formula; space group; case; functional; remark; formation energy from the elements [eV/atom]
Au3SbBi2; Cmcm; -; r²SCAN; -; -0.01
Fe3Pt2Ni; P4/mmm; -; HSE; doubtful: it includes the strain energy of another functional's geometry; -0.39
SrPd₄Si₄; I4/m, #87; -; r²SCAN; -; -0.66
MoWOsTe₄; P-1, #2; -; HSE; -; -0.27
Mg₃Hf₂; R-3m, #166; -; PET-MAD-S 1.6 (machine-learned potential); -; 0.05
D022 TaNi3; I4/mmm; -; r²SCAN; -; -0.34
Hf3Zr3MnSn2; P-62m; -; GGA-PBEsol; -; -0.41
Ag₆P₂Te₇S; Pm, #6; -; PET-OMat-S (machine-learned potential); -; -0.02
Ni₃Fe₂Cu₃; Cmmm, #65; -; WC; doubtful: it includes the strain energy of another functional's geometry; 0.07
Mn₃FePdNi₅; Pmm2, #25; -; GGA-PBEsol; -; 0.03
Pd₆ZnIn₅; C2/m, #12; -; MACE-MPA-0 (machine-learned potential); -; -0.51
TiCoAgAl; P4mm, #99; -; GGA-PBEsol; -; -0.31
WP4; C2/c; -; rMS-RPBEl; doubtful: it includes the strain energy of another functional's geometry; -0.21
ordered Rb₀.₅K₀.₅C; Pnma, #62; -; r²SCAN; -; 0.09
RhIr₂Te₆; C2/m, #12; -; DFT-LDA; -; -0.20
Co₃IrAlGa₃; Pmmm, #47; -; r²SCAN; doubtful: the cells may be in different spin or electronic states, so their differences needn't come from the stated change; -0.32
NbV5C4; P4/m; -; PET-MAD-S 1.6 (machine-learned potential); -; -0.39
Co₂Ag₂Cu; R3m, #160; -; SevenNet-l3i5 (machine-learned potential); -; 0.34
Ca₂NH; Fd-3m, #227; -; r²SCAN; -; -0.95
TaVWSi₆; Fmm2, #42; -; GGA-PBEsol; -; -0.49
Mg₄RhNi; P4/mmm, #123; -; GGA-PBEsol; -; -0.22
Nb₅Mo₄Ru; P4/mmm, #123; -; SevenNet-l3i5 (machine-learned potential); -; -0.16
In₄GaP₄Sb; Imm2, #44; -; GGA-PBEsol; -; -0.17
HfSbSe₄; C2/m, #12; sheet, 1 monolayer; rVV10; -; -0.58
HfTiZr₆Pd₄; I4mm, #107; -; r2SCAN-L; -; -0.44
MgRh₆SiAs₃; P-6m2, #187; -; HSE; -; -0.86
ScTiO; P4/nmm, #129; -; DFT-LDA; doubtful: it includes the strain energy of another functional's geometry; -2.31
V₆Au; R-3, #148; -; PET-OMAD-S (machine-learned potential); -; -0.04
Cs₂SrSnGeSe₄; Cm, #8; -; PBEsol+D3(BJ); doubtful: it includes the strain energy of another functional's geometry; -1.19
ordered Ba₀.₅Sr₀.₅F; R-3m, #166; -; GGA-PBEsol; -; -2.89
Ti3VRu2Si4; Amm2; -; GGA-PBEsol; -; -0.74
LaCu₂Au; Cmcm, #63; -; r²SCAN; -; -0.33